Calculations on MoO2Br2 on Si-terminated tetragonal MoSi2(112) in the presence of preadsorbed iodine (5.6 × 10¹⁴ atoms/cm²) (1.24 nm² surface supercell) with r2SCAN+rVV10//rev-vdW-DF2 (remark: the search may have missed a lower arrangement of the layer; a rough estimate, and no saddle) yield an energy to press the molecule through the layer, relative to the gas of 0.11 eV.

With r2SCAN+rVV10//rev-vdW-DF2, we obtain for Al(N(CH3)2)3 adsorbed on Al-terminated θ-CuAl2(001) precovered with 8.2 Cl per nm² (1.83 nm² surface supercell) (remark: a rough estimate, and no saddle; the path's top lies elsewhere) an energy to press the molecule through the layer, relative to the gas of 1.01 eV.